Calculated properties

crystal & case & method & remark & smallest pseudocubic lattice constant [Å] & intermediate pseudocubic lattice parameter [Å] & longest pseudocubic lattice parameter [Å] \\
\hline
polar orthorhombic (Pca21) ZrO2 with Sn on 6.25% of the cation sites & clamped to the polar phase's (111) plane at 0% biaxial strain, in its own lowest orientation, one quasi-random Zr30Sn2O64 cell & r2SCAN+rVV10 & not checked against measurements & 5.053 & 5.080 & 5.279 \\